Computed values

When the initial uptake of HfCl4 with no inhibitor on bare NiAl(110) versus amorphous SiO2 with 4.1 OH per nm² (precursor at 10 Pa) is calculated with transition-state theory on r2SCAN+rVV10 (no better than guessing on published processes) (remark: this method missed its lab check on sticking probabilities; first steps on ideal surfaces, not a film's selectivity; one patch of a glass that a learned potential made; the limits are for a further step that takes 1 s or no time; the slab has a lower form; this approach missed its lab check on selectivity; uptake on NiAl(110) may be too high), the log₁₀ of uptake rate on NiAl(110) over SiO2 (lower limit, 250 °C) is -5.1, the log₁₀ of uptake rate on NiAl(110) over SiO2 (lower limit, 350 °C) is -6.8, the log10(r_NiAl(110)/r_SiO2) upper bound (250 °C) is 0.0 and the log10(r_NiAl(110)/r_SiO2) upper bound (350 °C) is 0.0.